Simulation summary

At the r2SCAN+U level, FeLiMgO8V2 in Cm, monoclinic shows a calculated minimum direct band gap of 2.66 eV.